- CuZr [Cm, monoclinic], biaxial ε∥ = +1%, (010) plane: PET-OMAD-S (machine-learned potential) total energy per atom referenced to zero strain 1.401 meV/atom, half-trace of the in-plane stress tensor (compression negative) 1.280 GPa
- InCu3O2 [P2, monoclinic], biaxial ε∥ = +1.2%, (001) plane: LDA total energy per atom referenced to zero strain 0.175 meV/atom, half-trace of the in-plane stress tensor (compression negative) 0.158 GPa